DFT results

- orthorhombic C5H3I2N [Fmm2], P = 1 GPa: PBEsol0 theoretical smallest direct gap 5.066 eV
- tetragonal In2Pb3O5Se [P4/mmm], at the lattice parameters of Ba3In2O5Se: DFT (r2SCAN) electron effective mass 0.21 m_e
- Ti2NbSn [Cmcm]: BLYP density of states within about 0.2 eV of the Fermi level 0.957 states/eV per atom
- orthorhombic Ga2STe2 [Imm2], biaxially strained by +1.5% in the (100) plane, cell otherwise fixed: DFT (r2SCAN) (remark: doubtful) electron effective mass 0.20 m_e
- cubic Zn3MgSe4 [P-43m]: DFT (PBEsol) volume 23.3 Å³/atom
- MgHg6Te7 [R3m]: AM05 formation energy -0.29 eV/atom
- rhombohedral SnLiNaTeO6 [R3]: HSE06+BSE binding energy of the lowest direct exciton 0.950 eV, energy of the lowest bright exciton 3.835 eV, reflectance at 589 nm 9.808 %, refractive index at 589 nm 1.912
- Cs2PbTe2 [Ibam], -2.4% biaxial strain in the (001) plane: B1WC theoretical smallest direct gap 2.328 eV
- orthorhombic Sc4Se [Cmce]: TM density of states within about 0.2 eV of the Fermi level 1.347 states/eV per atom
- Li2SrCaMg2Si2N6 [C2]: DFT (r2SCAN) theoretical band gap 3.55 eV
- Y2Ga4ScAlN8 [Amm2], -3% uniaxial strain along [001], other dimensions held: HLE16 median energy of the optical transitions 6.742 eV
- orthorhombic Cu6AgRh [Pmm2]: PET-OMat-S (machine-learned potential) formation energy 0.07 eV/atom